Ti2Mo3Si3 (space group C2/c), substitutional Ag on the Ti site, 1 of 8 replaced
functional: PBEsol
substitution energy: 2.57 eV

Cu2HgGeSe2Te2 (space group C2), substitutional Tl on the Hg site, 1 of 4 replaced
functional: r2SCAN
density of states within about 0.4 eV of the Fermi level: 0.112 states/eV per atom

ZrSnPt2S8 (space group P-3m1), neutral Pt-on-S antisite defect (site 2 of 4), 36 atoms per supercell
functional: N12-SX
calculated widest gap near the Fermi level: 1.276 eV
calculated gap between filled and empty levels: 1.276 eV

MgNd2TiO6 (space group P2_1/c)
functional: PBEsol
formation energy: -3.27 eV per atom

SrHOCl (space group P63mc), (11-20) surface, 10.3 Å film
functional: AM05
ionization potential: 5.52 eV

MnPd5S (space group P4/mmm), substitutional Mg on the Mn site, 1 of 4 replaced
functional: optPBE-vdW
remark: doubtful: it includes the strain energy of another functional's geometry
substitution energy: -1.37 eV

AgGa7 (space group Fm-3m), neutral Ga self-interstitial, 32-atom simulation cell, Ag-rich chemical potentials
functional: r2SCAN
remark: doubtful: it includes the strain energy of another functional's geometry
formation energy: 0.53 eV

TiCu3O4 (space group P2/m), neutral missing O atom (3-fold site), 32 atoms per supercell
functional: r2SCAN
mean outward shift of the defect site's first shell of neighbours: 0.078 Å
largest shift of a host atom: 0.609 Å

Ba2AgO6I (space group R-3), neutral Ag vacancy, 40-atom cell, from the pure elements
functional: vdW-DF3-opt2
formation energy: 0.50 eV

Ti6Nb3Fe2Co (space group Cmmm)
functional: PBEsol
bulk modulus: 164 GPa

Cu2CoSiO5 (space group C2/m), substitutional Fe on the Co site, 1 of 4 replaced
functional: r2SCAN+rVV10
remark: doubtful: it includes the strain energy of another functional's geometry
substitution energy: -0.42 eV

Te2As2S, 2D sheet
functional: PBEsol
remark: doubtful: the k-points may have missed a band edge, or a crossing of bands
ionization potential: 5.34 eV

FeNi6Ge (space group P4/mmm), neutral Ni vacancy (next to 2 Fe, 2 Ge and 8 Ni), 32-atom cell, from the pure elements
functional: r2SCAN
formation energy: 1.47 eV

CePd2Si2 (space group I4/mmm), (100) surface plane, 6.2 Å slab
functional: r2SCAN
remark: doubtful
work function: 3.94 eV

Li2BF5 (space group Fddd), substitutional Zn on the B site, 1 of 4 replaced
functional: SOGGA
remark: doubtful: the moment doesn't fit the electron count, so bands are partly filled on this k-mesh
net spin moment of the cell: 0.887 μB
largest spin moment on one atom: 0.174 μB

Ca2Ag4Zn3Al (space group C222), substitutional Li on the Zn site (8-fold site), 1 of 9 replaced
functional: HSE06
substitution energy: -0.06 eV

MgSc2Ir (space group P4/mmm)
functional: PBEsol
formation energy: -0.54 eV per atom

Sn2SiTe2SeS (space group Cm)
functional: HSE06
volume: 35.8 Å³ per atom

Ag3As2O8 (space group P-1), neutral interstitial Li, 26 atoms per supercell
functional: r2SCAN+SOC
density of states within about 0.4 eV of the Fermi level: 0.295 states/eV per atom

BaLa3 (space group P4/mmm), (110) surface plane, 5.2 Å slab
functional: r2SCAN+SOC
work function: 2.44 eV

MgLi2SiSe3S (space group Cm)
functional: PET-OMat-S (machine-learned potential)
formation energy: -1.02 eV per atom

alpha-ruthenium tetraphosphide, (010) surface plane, 7.0 Å slab
functional: PBEsol
ionization potential: 5.22 eV

Ca2Ni4InSb3 (space group C222)
functional: r2SCAN+SOC
density of states within about 0.4 eV of the Fermi level: 0.530 states/eV per atom

Mg2Zn3S4Te (space group R3m)
functional: N12
mean electron effective mass: 0.20 electron masses